CaZn4Si3 [P4/mmm] was studied in optB88-vdW, where its density of states within about 0.2 eV of the Fermi level equals 0.215 states/eV per atom.
Within BEEF-vdW, NiNbTe [P3m1, No. 156] is found to have an elastic Debye temperature of 234.6 K.